First-principles data

[LAK] Sr2FeBiO6 [P4/mmm, no. 123], on the lattice of Sr2FeNbO6: electronic density of states near the Fermi level (within about 0.2 eV) = 0.064 states/eV per atom, spin polarisation near the Fermi level = 37.18 %, max. atomic spin moment ms = 4.012 μ_B